| crystal | space group | case | theory | result |
|---|---|---|---|---|
| Sn3V2S8Se2 | P3m1 | -1.5% (0001) biaxial strain | PBE+D3(BJ) | lattice parameter a 3.504 Å; lattice constant c 28.83 Å; volumetric mass density 4.726 g cm⁻³; mean distance to the closest neighbouring atom 2.505 Å; shortest Sn–X distance (X in the first shell) 2.536 Å; maximum first-shell Sn–neighbour separation r_max 2.657 Å |
| ordered Cd0.75Zn0.25S | P-43m | - | DFT-PBE | cell volume per atom 24.5 Å³/atom |